Computed values

Compound, Case, Functional, Remark, Result
"Pca2₁ Hf0.5Zr0.5O2 with 6.25% Al on cation sites, compensated by vacancies on 1.56% of O sites", "in-plane cell vectors of the polar phase's (001) plane scaled by +1% biaxial strain, own orientation of lowest energy, one special quasi-random Hf15Zr15Al2O63 cell", HSE06 on r2SCAN+rVV10 geometries, not checked against measurements, calculated bandgap energy (counting any defect levels) 5.13 eV
anatase TiO2 co-doped with 1 Zn and 2 Ta on Ti sites per 16 formula units, "most stable ordering identified (P-4m2), optimized at zero stress", HSE06 on r2SCAN+rVV10 geometries, not checked against measurements, calculated bandgap energy 3.69 eV
"(Mg, Si) co-doped layered hexagonal GaN with 8.33% Mg and 8.33% Si on the cation sites, layers held flat", "epitaxially strained to the (0001) plane of the wurtzite phase at +2% biaxial strain, single Ga40Mg4Si4N48 SQS", DFT (r2SCAN), the same calculation in HSE06 missed its lab check, calculated bandgap energy (counting any defect levels) 2.02 eV
wurtzite Al0.75Sc0.25N with Zn on 4.17% of the cation sites and Si on 4.17% of the cation sites, "stress-free, one quasi-random Al32Sc12Si2Zn2N48 cell, lowest unconstrained path found for polarization reversal in 48 formula units", HSE06 on r2SCAN+rVV10 geometries, -, calculated bandgap energy (at the transition state) 3.68 eV
"Pca2₁ HfO2 with 6.25% Gd on cation sites, compensated by vacancies on 1.56% of O sites", "(111) epitaxial film, biaxial strain of -3%, alloy modelled by one Hf30Gd2O63 SQS, spatially uniform switching via a tetragonal structure", HSE06 on r2SCAN+rVV10 geometries, 4f levels left out, calculated bandgap energy (at the transition state) 5.23 eV
monoclinic (P21/c) Hf0.5Zr0.5O2 with Eu on 12.5% of the cation sites and compensating vacancies on 3.12% of the O sites, "stress-free, one quasi-random Hf14Zr14Eu4O62 cell", hybrid DFT (HSE06), not checked against measurements; 4f levels left out, calculated bandgap energy (counting any defect levels) 5.26 eV
wurtzite AlN with Zn on 16.7% of the cation sites and Zr on 16.7% of the cation sites, "(0001) film at -3% biaxial strain, one quasi-random Al32Zn8Zr8N48 cell, lowest unconstrained path found for polarization reversal in 48 formula units", HSE06 on r2SCAN+rVV10 geometries, -, calculated bandgap energy (at the transition state) 3.31 eV
a bilayer of SnSSe (S-Sn-Se from the bottom) on SnS2 in AbC AcB stacking, "sites lettered from the bottom, anions in capitals, strained to a common lattice", DFT-LDA, not checked against measurements, calculated bandgap energy 0.66 eV
"(Mg, Hf) co-doped layered hexagonal Al0.75Sc0.25N with 2.08% Mg and 2.08% Hf on the cation sites, layers held flat", "no applied stress, one SQS realization with cell contents Al34Sc12HfMgN48", HSE06 on r2SCAN+rVV10 geometries, this method missed its lab check, calculated bandgap energy (counting any defect levels) 3.07 eV
single-layer GaSe covered by an antiparallel CdCl2 monolayer in the AbbA BaC arrangement, "registry given bottom first, anions in caps, strained to a shared lattice constant a", rev-vdW-DF2, not checked against measurements, calculated bandgap energy 1.57 eV
"Ba/Nb co-substituted HfO2 (monoclinic, P21/c) with cation fractions of 3.12% and 6.25%, respectively", "no applied stress, one SQS realization with cell contents Hf29Nb2BaO64", HSE06 on r2SCAN+rVV10 geometries, not checked against measurements, calculated bandgap energy (counting any defect levels) 4.26 eV
GaS multilayer (N = 4) with stacking sequence (AbbA)(BaaB)(AbbA)(BaaB), "atomic planes listed from the bottom, A/B/C for anions and a/b/c for cations", r2SCAN+rVV10, not checked against measurements, calculated bandgap energy 2.06 eV